Calculated properties

- Ag₂IF·H₂O (P2₁, #4): r2SCAN+rVV10 bulk modulus K 36 GPa
- ScAuAl (P6̄2c, #190): r²SCAN bulk modulus K 115 GPa